Simulation summary

crystal	symmetry	system	method	remark	result
substitutional W impurity at a lattice site 3.7 Å beneath the (100) surface of Rh	-	-	r2SCAN+rVV10 on rescaled rev-vdW-DF2 geometries	the same calculation in rev-vdW-DF2 missed its lab check on pure metals	formation energy of substitutional W on the Rh site (referenced to the elemental solids) -0.83 eV
wurtzite gallium nitride	-	P at the Ga position (P_Ga)	DFT (r2SCAN)	-	r_min(P–N), charge state q = +2 1.70 Å; P dopant offset from the lattice site at q = +2 0.00 Å
SiHCl3 adsorbed on Si-terminated hexagonal MoSi2(10-11)	-	-	rev-vdW-DF2	-	longest Cl-Si bond length in the adsorbate 2.05 Å; internal Si-H bond length of the adsorbate 1.48 Å
amorphous oxide with a metal composition of In:Ga:Zn = 5:1:3	-	O atom (bonded to 3 In and 1 Zn; 2.76 Å from the defect) at interstitial H (charge +1; as a hydroxyl; nearest metals Zn at 2.4 Å, In at 2.7 Å, In at 2.9 Å, In at 2.9 Å and In at 2.9 Å)	DFT (r2SCAN)	not checked against measurements; a learned potential made the glass; includes a lasting rearrangement of the glass; without the cell's charged background, about 0.2 eV higher per unit of positive charge; with the core hole its sign may differ	initial-state O 1s core-level shift (CLS) from the mean O binding energy in the defect-free film -0.45 eV; initial-state chemical shift of the O 1s XPS binding energy from the same atom's defect-free value -0.58 eV
amorphous In-Ga-Zn oxide (In:Ga:Zn = 2:1:2)	-	Ga atom (bonded to 5 O at 1.84 to 2.09 Å), defect-free, quenched sample 4	DFT (r2SCAN)	such values missed their lab check; a learned potential made the glass	C_Q(⁷¹Ga) -20.2 MHz; ηQ 0.13
amorphous HfO₂ surface with an OH density of 6.7 nm⁻²	-	reaction MoCl5 → MoCl4* + Cl*, 1.19 nm² supercell	r2SCAN+rVV10	one patch of a glass that a learned potential made; other bonds change too	dTS(Mo–O) of the bond formed in the reaction 1.74 Å; dTS(Cl–Hf) of the bond formed in the reaction 3.58 Å; dTS(Mo–Cl) of the bond cleaved in the reaction 2.70 Å; lower bound on the saddle-point imaginary frequency 43 cm-1; ZPE correction to ETS (reference: separated reactants) 0.04 eV
two-atom system of uncharged Ni and Xe in free space	-	most stable electronic state found, E = 0 for the dissociated atoms	scalar-relativistic MP2	not checked against measurements	interaction energy ΔE_int at 0.3 Å 9224.2 eV; interaction energy ΔE_int at 0.9 Å 258.4 eV; interaction energy ΔE_int at 1 Å 156.5 eV; interaction energy ΔE_int at 1.1 Å 96.39 eV; interaction energy ΔE_int at 1.2 Å 60.08 eV; interaction energy ΔE_int at 1.3 Å 37.48 eV
amorphous Ga-Zn oxide (Ga:Zn = 1:5)	-	O atom (bonded to 1 Ga and 2 Zn; 3.39 Å from the defect) at interstitial H (charge -1; as H on metal; nearest metals Ga at 1.6 Å, Zn at 2.0 Å, Zn at 2.8 Å, Zn at 2.9 Å and Zn at 3.1 Å)	HSE06 on r2SCAN geometries	such values missed their lab check; a learned potential made the glass; usually not the lowest form at this charge; includes a lasting rearrangement of the glass	¹⁷O quadrupole coupling constant (C_Q) 5.15 MHz
amorphous InGaZnO₄ quenched at 270 K/ps	-	O atom (bonded to 3 Ga; 3.93 Å from the defect) at interstitial H (charge +1; as a hydroxyl; nearest metals Ga at 2.3 Å, Ga at 2.5 Å, In at 3.2 Å, Ga at 3.4 Å and In at 3.5 Å)	LAK on r2SCAN geometries	such values missed their lab check; a learned potential made the glass; includes a lasting rearrangement of the glass	¹⁷O quadrupole coupling constant (C_Q) 5.97 MHz
hydroxylated α-cristobalite SiO₂(101) surface with a single-silanol density of 4.9 OH/nm²	-	etch step (*CH2)2(*O)SiF + H(g) → (*CH2)(*O)SiHF + *CH2• (H• breaking the Si-C back bond, from the Si side; CH2 in place of two of the site's O neighbours), 1.63 nm² surface cell	HSE06-D3(BJ)//r2SCAN+rVV10	not checked against measurements	binding energy of the reactant on the surface before reaction (negative if bound) -0.02 eV; product energy with respect to the separated reactants 0.27 eV
amorphous oxide with a metal composition of In:Ga:Zn = 4:2:3	-	O atom (bonded to 1 Ga and 2 Zn at 1.82 to 1.92 Å), quenched, defect-free, sample ID 3	LAK on r2SCAN geometries	such values missed their lab check; a learned potential made the glass; the sign means little, as η is near 1	¹⁷O quadrupole coupling constant (C_Q) -4.42 MHz
the aqueous cleavage of the Al-O bond of Al(OH)2(H2O)-OAl(OH)2(H2O) (a cluster model of Al2O3) by Cl⁻	-	3 further explicit waters, etchant at 1 mol/L, a path on which the metal first binds the new group	ωB97M-V/SMD//B3LYP-D4	this method missed its lab check; includes the metal's uptake of water; the metal may hold too few waters; forms with a further bridge, which can be much lower, were left out	free energy of the pre-reaction complex with respect to the isolated reactants at 25 °C -7.1 kJ mol⁻¹; ΔG‡(TS1) vs. separated reactants (Al–Cl formation, 25 °C) 7.9 kJ mol⁻¹; intermediate free energy referenced to the free reactants (bond not yet broken, entering group other than water bonded to the metal, 25 °C) 4.8 kJ mol⁻¹; ΔG‡(TS2) with respect to the separated reactants for Al–O bond scission at 25 °C 34.9 kJ mol⁻¹; ΔG of the product complex vs. separated reactants (25 °C) 19.4 kJ mol⁻¹
bond cleavage in gaseous WSCl⁻ yielding WS⁻ and a neutral Cl atom	-	-	ωB97M-V//ωB97X-D3(BJ)	not checked against measurements; includes a large, rough spin-orbit shift; a ground state's spin is unsure	dissociation energy D_0 5.30 eV
P at the coincidence interface of Cu(111) with bcc Ta(110)	-	substituting for Cu 1.1 Å from the interface plane, one solute atom per 0.78 nm², matched at 14:10 surface cells, rotated by 10.2°, Ta strained by 3.1% and -2.7%	DFT (r2SCAN)	not checked against measurements; an idealized interface, with no sites tried inside the Ta	energy change on moving the solute from a substitutional site in bulk Cu to the segregation site -0.74 eV
Ta	Im-3m	Mo on Ta's site next to a vacancy of Ta, in the lowest form on its migration path	DFT-PBEsol	this method missed its lab check	lowest eigenvalue of the elastic dipole tensor (positive for lattice expansion) -14.0 eV; median of the three elastic dipole tensor eigenvalues (positive when the crystal tends to expand) -13.1 eV; largest principal value of the elastic dipole tensor (positive for lattice expansion) -13.1 eV
4H-SiC	P63mc	Co on Si's site, 4H polytype, hexagonal (h) Si site, charge +1, no free-carrier scattering, 1e20 defects/cm³, averaged over directions	r2SCAN + T-matrix and Boltzmann transport	this method missed its lab check on dopants that give free carriers; the defect's scattering is probably a little low	lattice contribution to the thermal conductivity at 200 K 426 W m⁻¹ K⁻¹; lattice contribution to the thermal conductivity at 400 K 164 W m⁻¹ K⁻¹; lattice contribution to the thermal conductivity at 600 K 108 W m⁻¹ K⁻¹